First-principles data

[rev-vdW-DF2] Rh(CH2CHCH)(CO)2/Rh(100): shortest bond from adsorbate Rh to surface Rh = 2.62 Å, d_min(C–Rh), adsorbate C to surface Rh = 1.93 Å, longest intra-adsorbate Rh-C bond length = 2.11 Å, r(C–C) within the adsorbate = 1.46 Å, C-O bond length of the adsorbed species = 1.18 Å